Formula  Space group  System  Method  Remark  Result
strontium metatantalate (SrTa$_{2}$O$_{6}$)  P4/mmm, No. 123  substitutional hafnium on the tantalum site, 1 in 8  DFT-PBEsol  -  substitution energy 0.8 eV
Pb$_{2}$AlBiO$_{6}$  Fm$\bar{3}$m, No. 225  -  SevenNet-l3i5 (machine-learned potential)  -  volume 13 Å³/atom
MoGa$_{2}$SbO$_{8}$  Cmmm, No. 65  -  N12  not the ground state  magnetic moment 0.1 μB/atom
Mg$_{3}$RhPt$_{2}$In$_{3}$  P31m, No. 157  neutral magnesium-on-indium antisite, 54-atom cell, from the pure elements  hybrid DFT (HSE06)  doubtful: it includes the strain energy of another functional's geometry  formation energy -0.1 eV